{"compound": "LaY3P4", "space_group": "No. 139", "method": "MACE-MPA-0 (machine-learned potential)", "shear modulus (Hill average) [GPa]": 56.66, "Young's modulus (Hill average) [GPa]": 138.7, "elastic constant C11 [GPa]": 188.0, "elastic constant C12 [GPa]": 30.60, "elastic constant C13 [GPa]": 31.19, "elastic constant C33 [GPa]": 191.2}
{"compound": "ordered Sn0.25Ge0.75O2", "space_group": "No. 5", "method": "MACE-MPA-0 (machine-learned potential)", "shear modulus (Hill average) [GPa]": 20.82, "Young's modulus (Hill average) [GPa]": 44.18}
{"compound": "Na2TaNbO6", "space_group": "P4/m", "method": "MACE-MPA-0+D3(BJ) (machine-learned potential)", "shear modulus (Hill average) [GPa]": 104.0, "Young's modulus (Hill average) [GPa]": 250.4, "highest zone-centre vibration of the computed cell [cm⁻¹]": 897.7}
{"compound": "zinc-blende cadmium(II) selenide", "space_group": "No. 216", "expt.": "CdSe (F-43m): Young's modulus = 53 GPa (film, on GaSb (211)B substrate, nanoindentation); CdSe (P63mc): shear modulus = 15.3 GPa, Poisson's ratio = 0.37", "method": "Stillinger-Weber (force field)", "shear modulus (Hill average) [GPa]": 31.25, "Young's modulus (Hill average) [GPa]": 78.48, "elastic constant C11 [GPa]": 87.50, "elastic constant C12 [GPa]": 36.53, "elastic constant C44 [GPa]": 35.82, "Poisson's ratio (Hill average)": 0.256}
{"compound": "ordered InP0.6As0.4", "space_group": "No. 119", "method": "SevenNet-0 (machine-learned potential)", "shear modulus (Hill average) [GPa]": 24.55, "Young's modulus (Hill average) [GPa]": 63.72, "elastic constant C11 [GPa]": 89.99, "elastic constant C12 [GPa]": 33.49, "elastic constant C13 [GPa]": 38.43, "elastic constant C33 [GPa]": 73.36}
{"compound": "Hf2Nb2Mo2C5", "space_group": "No. 8", "method": "SevenNet-0 (machine-learned potential)", "shear modulus (Hill average) [GPa]": 88.62, "Young's modulus (Hill average) [GPa]": 235.9, "Poisson's ratio (Hill average)": 0.331}
{"compound": "Cs2LiGaH5F", "space_group": "Cm", "method": "GGA-PBEsol", "shear modulus (Hill average) [GPa]": 10.71, "Young's modulus (Hill average) [GPa]": 25.96, "highest zone-centre vibration of the computed cell [cm⁻¹]": 1585, "Poisson's ratio (Hill average)": 0.212, "longitudinal speed of sound in a polycrystal [km/s]": 2.784, "transverse speed of sound in a polycrystal [km/s]": 1.683}
{"compound": "PtPd2Hg", "space_group": "C2/m", "method": "MACE-MPA-0 (machine-learned potential)", "shear modulus (Hill average) [GPa]": 41.30, "Young's modulus (Hill average) [GPa]": 113.7, "Poisson's ratio (Hill average)": 0.376, "longitudinal speed of sound in a polycrystal [km/s]": 3.708, "transverse speed of sound in a polycrystal [km/s]": 1.653, "elastic Debye temperature [K]": 217.2}
{"compound": "Pb4TeSe3", "space_group": "R3m", "method": "GGA-PBE", "shear modulus (Hill average) [GPa]": 13.40, "Young's modulus (Hill average) [GPa]": 35.09, "elastic constant C11 [GPa]": 60.78, "elastic constant C12 [GPa]": 22.40, "elastic constant C13 [GPa]": 20.78, "elastic constant C33 [GPa]": 35.85}
{"compound": "Ga4AlAs2PSb2", "space_group": "No. 8", "method": "PET-OMAD-S+D3(BJ) (machine-learned potential)", "shear modulus (Hill average) [GPa]": 34.32, "Young's modulus (Hill average) [GPa]": 87.55, "highest zone-centre vibration of the computed cell [cm⁻¹]": 367.1, "energy of mixing from Ga4AlAs3Sb2 and Ga4AlP3Sb2 in the Cm structure [meV/atom]": 2.718}
{"compound": "Li3Mg5", "space_group": "No. 229", "method": "MEAM (force field)", "shear modulus (Hill average) [GPa]": 12.27, "Young's modulus (Hill average) [GPa]": 30.46, "elastic constant C11 [GPa]": 28.81, "elastic constant C12 [GPa]": 15.02, "elastic constant C44 [GPa]": 18.04, "highest zone-centre vibration of the computed cell [cm⁻¹]": 288.4}
{"compound": "ordered Sn0.125Si0.875C", "space_group": "No. 8", "method": "PET-OMAD-S (machine-learned potential)", "shear modulus (Hill average) [GPa]": 152.5, "Young's modulus (Hill average) [GPa]": 365.0, "Poisson's ratio (Hill average)": 0.197, "Vickers hardness (empirical estimate) [GPa]": 23.02}